| crystal | case | functional | remark | Arrhenius desorption energy E$_{des}$ of the gaseous product, T = 250 °C [eV] | log10 of the rate coefficient for desorption of the gaseous product in s⁻¹ at 250 °C |
|---|---|---|---|---|---|
| amorphous SiO2 with 4.1 Si-CH3 per nm² | reaction Ru(tmm)(CO)3 → Ru(tmm)(CO)2* + CO (Ru(tmm)(CO)3 = tricarbonyl(trimethylenemethane)ruthenium), 1.45 nm² cell, gas at 10 Pa | transition-state theory on HSE06-D3(BJ)//r²SCAN+rVV10 | not checked against measurements; may include the release of crowding strain; one patch of a glass that a learned potential made; the slab may have a lower form | 0.17 | 11.9 |